Computed values

DFT (r2SCAN) gives UPSe (P4/nmm) an energy given off in reacting with ice of 1.08 eV per molecule. DFT (r2SCAN) predicts that SnPt₂Gd (P6₃/mmc) has a density of 13.50 g/cm³, an energy above competing phases of -25 meV/atom, a cohesive energy of 5.69 eV/atom and a states at Fermi level of 0.45 per eV per atom.